Relaxed structures from a DFT study of SiH3Cl adsorbed on Co/Si-terminated CoSi(100) precovered with 13.7 Si per nm²

They can include metastable forms and reference structures, such as a clean host or a free molecule. Learned potentials proposed many of the starting structures, and made any amorphous part.

A slab (ClCo48H3Si65), relaxed in rev-vdW-DF2 with the first 48 atoms held:
117
Lattice="12.4992 0 0 -3.1248 9.3744 0 0 0 27.5" pbc="T T F"
Co 0 2.219 6
Co 6.25 2.219 6
Co 3.125 5.344 6
Co 9.374 5.344 6
Co 0 8.469 6
Co 6.25 8.469 6
Si 0.983 0 6.055
Si 7.232 0 6.055
Si 4.107 3.125 6.055
Si 10.357 3.125 6.055
Si 0.983 6.25 6.055
Si 7.232 6.25 6.055
Si 4.687 0.58 6.874
Si 10.937 0.58 6.874
Co 2.468 1.562 6.929
Co 8.718 1.562 6.929
Si 1.562 3.704 6.874
Si 7.812 3.704 6.874
Co -0.657 4.687 6.929
Co 5.593 4.687 6.929
Si -1.562 6.829 6.874
Si 4.687 6.829 6.874
Co 2.468 7.812 6.929
Co 8.718 7.812 6.929
Co 4.687 2.468 8.21
Co 10.937 2.468 8.21
Co 1.562 5.593 8.21
Co 7.812 5.593 8.21
Co -1.562 8.718 8.21
Co 4.687 8.718 8.21
Si 0.58 1.562 8.264
Si 6.829 1.562 8.264
Si 3.704 4.687 8.264
Si 9.954 4.687 8.264
Si 0.58 7.812 8.264
Si 6.829 7.812 8.264
Co 5.344 0 9.138
Co 11.594 0 9.138
Si 3.125 0.983 9.084
Si 9.374 0.983 9.084
Co 2.219 3.125 9.138
Co 8.469 3.125 9.138
Si 0 4.107 9.084
Si 6.25 4.107 9.084
Co -0.906 6.25 9.138
Co 5.344 6.25 9.138
Si 3.125 7.232 9.084
Si 9.374 7.232 9.084
Co 0.012 2.222 10.406
Co 6.268 2.22 10.405
Co 3.123 5.334 10.437
Co 9.372 5.336 10.434
Co -0.006 8.46 10.431
Co 6.243 8.455 10.429
Si 0.985 0.014 10.505
Si 7.237 0.012 10.505
Si 4.12 3.124 10.47
Si 10.363 3.135 10.481
Si 0.98 6.242 10.487
Si 7.231 6.24 10.478
Si 4.694 0.583 11.261
Si 10.939 0.588 11.262
Si 1.556 3.69 11.298
Si 7.81 3.68 11.305
Co -0.65 4.705 11.349
Co 5.61 4.697 11.35
Si 4.681 6.846 11.297
Si -1.573 6.856 11.294
Co 2.491 7.808 11.31
Co 8.737 7.799 11.309
Co 2.447 1.575 11.362
Co 8.695 1.572 11.373
Co 4.722 2.45 12.581
Co 10.963 2.466 12.587
Si 3.739 4.608 12.673
Co 1.524 5.503 12.657
Co 7.803 5.494 12.661
Si 0.609 7.763 12.733
Si 6.843 7.757 12.719
Co 4.72 8.745 12.725
Co -1.532 8.773 12.727
Si 0.593 1.607 12.845
Si 9.993 4.642 12.753
Si 6.854 1.587 12.859
Co 2.218 9.283 13.45
Co 8.469 9.269 13.422
Si 3.237 0.921 13.452
Si 9.488 0.923 13.46
Co -0.964 6.298 13.498
Si 9.33 7.14 13.456
Si 3.079 7.187 13.46
Si 6.186 4.036 13.591
Si -0.029 4.069 13.59
Co 5.283 6.284 13.55
Co 2.268 3.083 13.687
Co 8.477 3.11 13.723
Si 2.763 5.224 14.81
Si 8.378 5.229 14.922
Si -0.863 7.934 15.121
Si 5.42 7.913 15.146
Si 0.45 0.12 15.201
Si 3.546 9.372 15.266
Si 7.387 9.302 15.524
Si 9.728 2.205 15.618
Si 3.458 2.258 15.616
Si -1.863 5.796 15.633
Si 1.117 9.317 15.558
Si 7.426 2.219 15.69
Si 1.151 2.375 15.685
Si -0.872 3.636 15.812
Si 6.143 5.704 15.761
Si 5.461 3.502 15.923
H 0.98 6.368 17.09
H 3.328 6.826 17.668
H 2.382 4.58 18.015
Si 2.109 6.044 18.008
Cl 1.51 6.592 19.923

A slab (ClCo48H3Si65), relaxed in rev-vdW-DF2 with the first 48 atoms held:
117
Lattice="12.4992 0 0 -3.1248 9.3744 0 0 0 27.5" pbc="T T F"
Co 0 2.219 6
Co 6.25 2.219 6
Co 3.125 5.344 6
Co 9.374 5.344 6
Co 0 8.469 6
Co 6.25 8.469 6
Si 0.983 0 6.055
Si 7.232 0 6.055
Si 4.107 3.125 6.055
Si 10.357 3.125 6.055
Si 0.983 6.25 6.055
Si 7.232 6.25 6.055
Si 4.687 0.58 6.874
Si 10.937 0.58 6.874
Co 2.468 1.562 6.929
Co 8.718 1.562 6.929
Si 1.562 3.704 6.874
Si 7.812 3.704 6.874
Co -0.657 4.687 6.929
Co 5.593 4.687 6.929
Si -1.562 6.829 6.874
Si 4.687 6.829 6.874
Co 2.468 7.812 6.929
Co 8.718 7.812 6.929
Co 4.687 2.468 8.21
Co 10.937 2.468 8.21
Co 1.562 5.593 8.21
Co 7.812 5.593 8.21
Co -1.562 8.718 8.21
Co 4.687 8.718 8.21
Si 0.58 1.562 8.264
Si 6.829 1.562 8.264
Si 3.704 4.687 8.264
Si 9.954 4.687 8.264
Si 0.58 7.812 8.264
Si 6.829 7.812 8.264
Co 5.344 0 9.138
Co 11.594 0 9.138
Si 3.125 0.983 9.084
Si 9.374 0.983 9.084
Co 2.219 3.125 9.138
Co 8.469 3.125 9.138
Si 0 4.107 9.084
Si 6.25 4.107 9.084
Co -0.906 6.25 9.138
Co 5.344 6.25 9.138
Si 3.125 7.232 9.084
Si 9.374 7.232 9.084
Co 0.012 2.221 10.406
Co 6.267 2.22 10.406
Co 3.123 5.334 10.438
Co 9.372 5.336 10.434
Co -0.006 8.461 10.432
Co 6.243 8.456 10.428
Si 0.986 0.014 10.506
Si 7.237 0.012 10.505
Si 4.119 3.125 10.472
Si 10.363 3.135 10.481
Si 0.98 6.243 10.486
Si 7.231 6.24 10.477
Si 4.695 0.584 11.262
Si 10.94 0.588 11.262
Si 1.556 3.69 11.297
Si 7.809 3.679 11.303
Co -0.651 4.705 11.348
Si 4.681 6.846 11.296
Si -1.572 6.856 11.294
Co 2.491 7.808 11.311
Co 8.738 7.8 11.308
Co 2.448 1.575 11.363
Co 8.696 1.571 11.374
Co 5.608 4.697 11.351
Co 4.721 2.451 12.584
Co 10.962 2.464 12.587
Si 3.736 4.613 12.683
Co 1.522 5.502 12.654
Co 7.803 5.494 12.658
Si 0.609 7.763 12.733
Si 6.845 7.757 12.715
Co 4.721 8.744 12.724
Co -1.53 8.774 12.73
Si 0.593 1.608 12.843
Si 9.992 4.641 12.751
Si 6.854 1.586 12.859
Co 8.471 9.268 13.423
Si 3.238 0.921 13.452
Si 9.488 0.921 13.461
Co -0.963 6.297 13.497
Co 5.287 6.287 13.547
Si 9.33 7.138 13.455
Si 3.081 7.184 13.463
Co 2.218 9.282 13.451
Si 6.186 4.038 13.587
Si -0.029 4.067 13.586
Co 2.265 3.085 13.69
Co 8.477 3.108 13.722
Si 2.729 5.23 14.824
Si 8.374 5.227 14.917
Si -0.86 7.927 15.124
Si 5.421 7.919 15.136
Si 0.459 0.122 15.197
Si 3.542 9.37 15.273
Si 7.39 9.301 15.525
Si 9.728 2.202 15.617
Si 3.459 2.256 15.613
Si -1.872 5.795 15.627
Si 1.118 9.309 15.561
Si 7.425 2.218 15.688
Si 1.151 2.379 15.694
Si -0.875 3.638 15.805
Si 6.144 5.707 15.757
Si 5.461 3.502 15.913
H 3.659 6.966 17.807
Cl 0.857 6.278 18.198
H 3.23 4.598 18.29
Si 2.872 6.004 18.622
H 3.06 6.263 20.075

A slab (ClCo48H3Si65), relaxed in rev-vdW-DF2 with the first 48 atoms held:
117
Lattice="12.4992 0 0 -3.1248 9.3744 0 0 0 27.5" pbc="T T F"
Co 0 2.219 6
Co 6.25 2.219 6
Co 3.125 5.344 6
Co 9.374 5.344 6
Co 0 8.469 6
Co 6.25 8.469 6
Si 0.983 0 6.055
Si 7.232 0 6.055
Si 4.107 3.125 6.055
Si 10.357 3.125 6.055
Si 0.983 6.25 6.055
Si 7.232 6.25 6.055
Si 4.687 0.58 6.874
Si 10.937 0.58 6.874
Co 2.468 1.562 6.929
Co 8.718 1.562 6.929
Si 1.562 3.704 6.874
Si 7.812 3.704 6.874
Co -0.657 4.687 6.929
Co 5.593 4.687 6.929
Si -1.562 6.829 6.874
Si 4.687 6.829 6.874
Co 2.468 7.812 6.929
Co 8.718 7.812 6.929
Co 4.687 2.468 8.21
Co 10.937 2.468 8.21
Co 1.562 5.593 8.21
Co 7.812 5.593 8.21
Co -1.562 8.718 8.21
Co 4.687 8.718 8.21
Si 0.58 1.562 8.264
Si 6.829 1.562 8.264
Si 3.704 4.687 8.264
Si 9.954 4.687 8.264
Si 0.58 7.812 8.264
Si 6.829 7.812 8.264
Co 5.344 0 9.138
Co 11.594 0 9.138
Si 3.125 0.983 9.084
Si 9.374 0.983 9.084
Co 2.219 3.125 9.138
Co 8.469 3.125 9.138
Si 0 4.107 9.084
Si 6.25 4.107 9.084
Co -0.906 6.25 9.138
Co 5.344 6.25 9.138
Si 3.125 7.232 9.084
Si 9.374 7.232 9.084
Co 0.012 2.221 10.406
Co 6.267 2.22 10.406
Co 3.124 5.335 10.438
Co 9.372 5.335 10.434
Co -0.005 8.461 10.432
Co 6.243 8.455 10.428
Si 0.986 0.014 10.505
Si 7.237 0.011 10.505
Si 4.12 3.126 10.472
Si 10.363 3.135 10.481
Si 0.98 6.243 10.486
Si 7.231 6.239 10.478
Si 4.696 0.583 11.263
Si 10.939 0.588 11.26
Si 1.558 3.69 11.297
Si 7.809 3.68 11.304
Co -0.65 4.705 11.348
Si 4.681 6.845 11.298
Si -1.572 6.856 11.293
Co 2.491 7.807 11.312
Co 8.738 7.798 11.306
Co 2.449 1.576 11.361
Co 8.696 1.572 11.372
Co 5.607 4.698 11.353
Co 4.722 2.45 12.582
Co 10.963 2.465 12.588
Si 3.736 4.614 12.689
Co 1.523 5.502 12.654
Co 7.805 5.493 12.659
Si 0.61 7.763 12.735
Si 6.844 7.755 12.716
Co 4.72 8.743 12.723
Co -1.529 8.774 12.725
Si 0.595 1.609 12.841
Si 9.994 4.641 12.751
Si 6.854 1.586 12.858
Co 8.471 9.269 13.414
Si 3.239 0.921 13.452
Si 9.487 0.921 13.457
Co -0.961 6.297 13.496
Si 9.332 7.14 13.454
Si 3.082 7.181 13.463
Co 2.22 9.28 13.453
Si 6.188 4.036 13.589
Si -0.029 4.068 13.59
Co 5.288 6.285 13.553
Co 2.267 3.085 13.689
Co 8.479 3.109 13.723
Si 2.719 5.229 14.833
Si 8.383 5.229 14.918
Si -0.858 7.921 15.131
Si 5.423 7.914 15.148
Si 0.467 0.115 15.181
Si 3.545 9.371 15.273
Si 7.391 9.304 15.509
Si 9.731 2.205 15.615
Si 3.462 2.259 15.615
Si -1.855 5.785 15.627
Si 1.12 9.312 15.563
Si 7.428 2.219 15.69
Si 1.157 2.367 15.69
Si -0.864 3.628 15.814
Si 6.152 5.709 15.767
Si 5.465 3.505 15.916
H 8.6 7.026 17.629
Si 8.56 7.907 18.829
H 7.326 8.738 18.84
Cl -2.294 9.172 18.767
H 8.666 7.101 20.074

A slab (ClCo48H3Si65), relaxed in rev-vdW-DF2 with the first 48 atoms held:
117
Lattice="12.4992 0 0 -3.1248 9.3744 0 0 0 27.5" pbc="T T F"
Co 0 2.219 6
Co 6.25 2.219 6
Co 3.125 5.344 6
Co 9.374 5.344 6
Co 0 8.469 6
Co 6.25 8.469 6
Si 0.983 0 6.055
Si 7.232 0 6.055
Si 4.107 3.125 6.055
Si 10.357 3.125 6.055
Si 0.983 6.25 6.055
Si 7.232 6.25 6.055
Si 4.687 0.58 6.874
Si 10.937 0.58 6.874
Co 2.468 1.562 6.929
Co 8.718 1.562 6.929
Si 1.562 3.704 6.874
Si 7.812 3.704 6.874
Co -0.657 4.687 6.929
Co 5.593 4.687 6.929
Si -1.562 6.829 6.874
Si 4.687 6.829 6.874
Co 2.468 7.812 6.929
Co 8.718 7.812 6.929
Co 4.687 2.468 8.21
Co 10.937 2.468 8.21
Co 1.562 5.593 8.21
Co 7.812 5.593 8.21
Co -1.562 8.718 8.21
Co 4.687 8.718 8.21
Si 0.58 1.562 8.264
Si 6.829 1.562 8.264
Si 3.704 4.687 8.264
Si 9.954 4.687 8.264
Si 0.58 7.812 8.264
Si 6.829 7.812 8.264
Co 5.344 0 9.138
Co 11.594 0 9.138
Si 3.125 0.983 9.084
Si 9.374 0.983 9.084
Co 2.219 3.125 9.138
Co 8.469 3.125 9.138
Si 0 4.107 9.084
Si 6.25 4.107 9.084
Co -0.906 6.25 9.138
Co 5.344 6.25 9.138
Si 3.125 7.232 9.084
Si 9.374 7.232 9.084
Co 0.012 2.221 10.405
Co 6.267 2.22 10.406
Co 3.124 5.334 10.437
Co 9.372 5.336 10.434
Co -0.005 8.46 10.431
Co 6.243 8.455 10.429
Si 0.985 0.014 10.505
Si 7.237 0.012 10.505
Si 4.12 3.125 10.471
Si 10.363 3.135 10.481
Si 0.98 6.243 10.486
Si 7.231 6.24 10.478
Si 4.694 0.584 11.262
Si 10.939 0.588 11.262
Si 1.556 3.689 11.297
Si 7.809 3.68 11.304
Co -0.651 4.705 11.348
Si 4.681 6.846 11.297
Si -1.572 6.856 11.294
Co 2.491 7.808 11.311
Co 8.737 7.799 11.308
Co 2.447 1.574 11.361
Co 8.695 1.572 11.373
Co 5.609 4.697 11.351
Co 4.721 2.45 12.584
Co 10.962 2.465 12.586
Si 3.737 4.612 12.678
Co 1.523 5.502 12.654
Co 7.805 5.494 12.66
Si 0.609 7.762 12.732
Si 6.844 7.757 12.717
Co 4.72 8.745 12.727
Co -1.531 8.772 12.727
Si 0.593 1.607 12.845
Si 9.993 4.641 12.752
Si 6.854 1.588 12.857
Co 8.469 9.269 13.421
Si 3.237 0.92 13.452
Si 9.488 0.922 13.46
Co -0.963 6.297 13.498
Co 5.286 6.285 13.549
Si 9.329 7.14 13.456
Si 3.08 7.183 13.461
Co 2.218 9.281 13.45
Si 6.187 4.038 13.589
Si -0.03 4.067 13.589
Co 2.266 3.084 13.687
Co 8.477 3.11 13.723
Si 2.745 5.224 14.819
Si 8.379 5.231 14.922
Si -0.861 7.931 15.117
Si 5.425 7.912 15.145
Si 0.452 0.117 15.199
Si 6.679 -0.001 15.258
Si 7.388 9.303 15.525
Si 9.73 2.208 15.615
Si 3.457 2.255 15.614
Si -1.86 5.793 15.632
Si 1.12 9.312 15.559
Si 7.427 2.222 15.69
Si 1.152 2.372 15.688
Si -0.866 3.635 15.814
Si 6.143 5.704 15.764
Si 5.457 3.503 15.916
H 1.017 6.49 17.38
H 3.38 7.042 17.768
Si 2.15 6.436 18.344
Cl 2.541 4.44 18.768
H 1.779 7.101 19.623

A slab (ClCo48H3Si65), relaxed in rev-vdW-DF2 with the first 48 atoms held:
117
Lattice="12.4992 0 0 -3.1248 9.3744 0 0 0 27.5" pbc="T T F"
Co 0 2.219 6
Co 6.25 2.219 6
Co 3.125 5.344 6
Co 9.374 5.344 6
Co 0 8.469 6
Co 6.25 8.469 6
Si 0.983 0 6.055
Si 7.232 0 6.055
Si 4.107 3.125 6.055
Si 10.357 3.125 6.055
Si 0.983 6.25 6.055
Si 7.232 6.25 6.055
Si 4.687 0.58 6.874
Si 10.937 0.58 6.874
Co 2.468 1.562 6.929
Co 8.718 1.562 6.929
Si 1.562 3.704 6.874
Si 7.812 3.704 6.874
Co -0.657 4.687 6.929
Co 5.593 4.687 6.929
Si -1.562 6.829 6.874
Si 4.687 6.829 6.874
Co 2.468 7.812 6.929
Co 8.718 7.812 6.929
Co 4.687 2.468 8.21
Co 10.937 2.468 8.21
Co 1.562 5.593 8.21
Co 7.812 5.593 8.21
Co -1.562 8.718 8.21
Co 4.687 8.718 8.21
Si 0.58 1.562 8.264
Si 6.829 1.562 8.264
Si 3.704 4.687 8.264
Si 9.954 4.687 8.264
Si 0.58 7.812 8.264
Si 6.829 7.812 8.264
Co 5.344 0 9.138
Co 11.594 0 9.138
Si 3.125 0.983 9.084
Si 9.374 0.983 9.084
Co 2.219 3.125 9.138
Co 8.469 3.125 9.138
Si 0 4.107 9.084
Si 6.25 4.107 9.084
Co -0.906 6.25 9.138
Co 5.344 6.25 9.138
Si 3.125 7.232 9.084
Si 9.374 7.232 9.084
Co 0.012 2.222 10.406
Co 6.268 2.22 10.405
Co 3.123 5.334 10.437
Co 9.372 5.336 10.434
Co -0.006 8.46 10.431
Co 6.243 8.455 10.429
Si 0.985 0.014 10.505
Si 7.237 0.012 10.505
Si 4.12 3.124 10.469
Si 10.363 3.135 10.481
Si 0.979 6.242 10.487
Si 7.231 6.24 10.478
Si 4.694 0.583 11.261
Si 10.939 0.588 11.262
Si 1.555 3.69 11.298
Si 7.81 3.68 11.305
Co -0.65 4.705 11.349
Co 5.61 4.697 11.35
Si 4.681 6.846 11.297
Si -1.573 6.856 11.294
Co 2.491 7.807 11.31
Co 8.737 7.8 11.309
Co 2.447 1.575 11.362
Co 8.695 1.572 11.373
Co 4.722 2.45 12.58
Co 10.963 2.466 12.586
Si 3.739 4.607 12.672
Co 1.524 5.503 12.658
Co 7.803 5.494 12.661
Si 0.609 7.763 12.732
Si 6.843 7.757 12.719
Co 4.72 8.744 12.725
Co -1.532 8.773 12.727
Si 0.592 1.607 12.845
Si 9.993 4.642 12.753
Si 6.854 1.587 12.859
Co 2.218 9.283 13.449
Co 8.469 9.269 13.422
Si 3.237 0.921 13.452
Si 9.488 0.923 13.46
Co -0.964 6.299 13.498
Si 9.33 7.14 13.456
Si 3.079 7.187 13.46
Si 6.186 4.036 13.591
Si -0.029 4.069 13.59
Co 5.283 6.284 13.55
Co 2.268 3.083 13.687
Co 8.477 3.11 13.722
Si 2.766 5.223 14.809
Si 8.379 5.229 14.922
Si -0.863 7.934 15.121
Si 5.42 7.913 15.146
Si 0.449 0.12 15.202
Si 3.546 9.372 15.266
Si 7.386 9.302 15.524
Si 9.728 2.205 15.618
Si 3.458 2.259 15.616
Si -1.863 5.795 15.633
Si 1.116 9.316 15.558
Si 7.426 2.22 15.689
Si 1.151 2.375 15.686
Si -0.872 3.636 15.813
Si 6.145 5.705 15.761
Si 5.461 3.503 15.923
H 0.981 6.37 17.061
H 3.326 6.827 17.656
H 2.367 4.588 18.02
Si 2.1 6.053 17.992
Cl 1.483 6.629 19.894
